Simulation summary

ZnSnSeTe (Cm), neutral V_Se center, 36 atoms/cell by vdW-DF3-opt2 → computed widest gap near the Fermi level 0.286 eV, computed gap between filled and empty levels 0.286 eV
SrLaRu2Si2 (strontium lanthanum ruthenium silicide) (P4mm), neutral V_La center, 24-atom supercell, referenced to the pure elements by rSCAN (remark: doubtful: it includes the strain energy of another functional's geometry) → formation energy 2.70 eV